TASK run on α-SnSe (space group #62), uniaxial [001] strain of +1.5%, laterally clamped finished: calculated min. direct gap = 1.893 eV [measured: unstrained SnSe (orthorhombic, Pnma): smallest direct gap 1.2 eV (300 K)]
GW (G0W0 from r2SCAN) run on tetragonal Mg3BN3 (space group #123) finished: calculated min. direct gap = 1.987 eV
rVV10 run on monoclinic Sn2GeZnO4 (space group #6) finished: calculated min. direct gap = 1.395 eV
RS-DDH run on Al8Sb7As (space group Fmm2) finished: calculated min. direct gap = 1.569 eV